DFT results

orthorhombic Sr2CaWN4 [Pmn2_1], neutral nitrogen monovacancy (VN) (site 1 of 3), calculated in a cell of 32 atoms by r²SCAN => net spin moment of the cell 1 μB
α-La2W2O9, rhodium substitutional on tungsten (RhW) (6-fold site), 1-in-4 replacement by r2SCAN+rVV10 => net spin moment of the cell 3 μB, largest spin moment on one atom 1.039 μB